compound	symmetry	case	functional	result
GeSi₃	C2/m, monoclinic	-	PET-MAD-S 1.6 (machine-learned potential)	volume per atom 21 Å^3/atom
TiPdSi₂ (010) surface	P2₁/m, monoclinic	thickness t = 3.5 Å	PBE	surface energy γ 1.3 J/m2
TaW (010) surface	Cmmm, orthorhombic	thickness t = 9.3 Å	SevenNet-0 (machine-learned potential)	surface energy γ 2.7 J/m2
CdAgAsO₄	Cmcm, orthorhombic	-	HSE06@PBE	calculated VBM–CBM gap 1.8 eV